crystal & symmetry & case & lab value & functional & remark & result \\
\hline
CrPt$_5$ & P4/mmm, tetragonal & (001) in-plane biaxial strain of -1% & - & vdW-DF2 & doubtful & energy relative to the unstrained cell 2.695 meV/atom; mean in-plane stress, positive in tension -2.818 GPa \\
CuW$_3$ & Immm, orthorhombic & - & - & LDA & - & density of states within about 0.2 eV of the Fermi level 0.700 states/eV per atom; mean Fermi velocity 4.022 10⁵ m/s \\
IrCoCu2Al6 & P3m1 & +6.75% shear strain between [0001] and [1-100] & - & MACE-MPA-0 (machine-learned potential) & - & energy relative to the unstrained cell 15.14 meV/atom; shear stress 4.748 GPa \\
Cd2SbPO6 & Cmcm & - & - & PBEsol & - & formation energy -1.68 eV/atom \\
C6H4INO & P21 & - & - & rVV10 & doubtful & electron effective mass 2.38 m_e \\
Pd2BiTe & P-6m2 & - & - & PBEsol & - & formation energy -0.37 eV/atom \\
ZrTeHI & R3m, rhombohedral & - & - & HISS & - & calculated smallest direct gap 2.627 eV; hole mass (harmonic mean over directions) 0.562 m_e \\
LiLa$_2$NbO$_6$ & R3, rhombohedral & - & - & BEEF-vdW & doubtful & electron effective mass 2.47 m_e \\
B$_6$Bi & R-3m, rhombohedral & - & - & r2SCAN & - & hole mass (harmonic mean over directions) 0.454 m_e \\
TaW$_7$ & C2/m, monoclinic & uniaxially strained by -1.6% along [100] & - & r2SCAN & - & longest distance from W to its first shell of neighbours 2.779 Å; mean transverse strain 0.498 % \\
Cs$_2$InF$_5$ & P4/mmm, tetragonal & - & - & r2SCAN & - & formation energy -2.97 eV/atom \\
CsGeS$_3$ & P-1, triclinic & - & - & HSE06 & doubtful: it includes the strain energy of another functional's geometry & formation energy -0.72 eV/atom \\
HfTaSeTe$_3$ & Pm, monoclinic & (001) in-plane biaxial strain of -2% & - & N12 & - & density of states within about 0.2 eV of the Fermi level 0.468 states/eV per atom \\
As$_4$SO$_7$ & P-1, triclinic & pressurized to 4.5 GPa & - & r2SCAN+D3(BJ) & - & longest distance from S to its first shell of neighbours 2.019 Å; change in volume -14.90 % \\
Ba$_4$Hf$_3$TiO$_{11}$ & P4mm, tetragonal & - & - & PBEsol & - & density of states within about 0.4 eV of the Fermi level 0.285 states/eV per atom; shear modulus (Hill average) 87.42 GPa; Young's modulus (Hill average) 219.7 GPa; Poisson's ratio (Hill average) 0.256; longitudinal speed of sound in a polycrystal 5.859 km/s; transverse speed of sound in a polycrystal 3.353 km/s \\
BaZrPI & R3m, rhombohedral & - & - & MS0 & - & formation energy -1.14 eV/atom \\
RbCrSe$_2$ & R-3m, rhombohedral & 90° spin spiral & - & HSE06 & doubtful: the k-mesh, or the interpolation on it, may be too coarse & energy relative to the parallel start 65.19 meV per Cr atom \\
Nb$_4$Ga$_3$ & P6/mmm, hexagonal & uniaxially strained by +0.5% along [1-100] & - & SG4 & - & volume 16.1 Å³/atom \\
8H-ZnS & P63mc & +1.2% biaxial strain in the (11-20) plane & unstrained ZnS (phase not stated): electron mass = 0.28 m_e (at Γ) & PBEsol & - & electron effective mass 0.17 m_e \\
Hf$_3$Ta$_2$Se$_9$Te & P3m1, trigonal & - & - & r2SCAN+rVV10 & - & density of states within about 0.4 eV of the Fermi level 0.305 states/eV per atom \\
rock-salt LiH & - & - & - & HSE06@PBE & - & calculated band gap 3.98 eV \\
Nb$_3$TeI$_7$ & P3m1, trigonal & uniaxially strained by -1.6% along [11-20] & - & rev-vdW-DF2 & - & energy relative to the unstrained cell 2.232 meV/atom; uniaxial stress, positive in tension -1.359 GPa \\
Na$_2$O & R-3m, rhombohedral & - & Na2O (α, cubic): formation enthalpy = -418 kJ/mol (298 K) & HSE06 & - & formation energy -1.11 eV/atom \\
Rb$_2$Cu$_6$SnGe & R3m, rhombohedral & - & - & PBEsol & - & formation energy 0.23 eV/atom \\
In$_2$Al$_2$N$_3$Sb & R3m, rhombohedral & - & - & PET-OMat-S (machine-learned potential) & - & volume 16.9 Å³/atom \\
TiVO$_4$ & Pmc2$_1$, orthorhombic & at the lattice parameters of NbVO$_4$ & - & HSE06 & - & magnetic moment 0.17 μB/atom \\
melilite-type Ca$_2$ZnGe$_2$O$_7$ & - & - & - & MS2 & doubtful: it includes the strain energy of another functional's geometry & formation energy -2.24 eV/atom \\
Fe$_4$Ni$_2$InGa & P-4m2, tetragonal & - & - & PBEsol & - & density of states within about 0.2 eV of the Fermi level 0.584 states/eV per atom; spin polarisation near the Fermi level -16.68 %; largest spin moment on one atom 2.665 μB \\
Li$_2$SrGeSe$_4$ & I-42m, tetragonal & pressurized to 1.5 GPa & - & AM05 & - & hole mass (harmonic mean over directions) 0.600 m_e \\
CoRuNi$_2$Si$_4$ & P4mm, tetragonal & - & - & PBEsol & - & volume 11.7 Å³/atom \\
Ir$_3$Pd & Pmmn, orthorhombic & - & - & PET-OMat-S (machine-learned potential) & - & shear modulus (Hill average) 88.03 GPa; Young's modulus (Hill average) 239.8 GPa; Poisson's ratio (Hill average) 0.362; longitudinal speed of sound in a polycrystal 4.595 km/s; transverse speed of sound in a polycrystal 2.137 km/s; elastic Debye temperature 292.4 K \\
Ti2Co & I4/mmm & +2.4% uniaxial strain along [110] & - & LDA & - & density of states within about 0.2 eV of the Fermi level 0.983 states/eV per atom; mean Fermi velocity 2.572 10⁵ m/s; largest spin moment on one atom 0.000 μB \\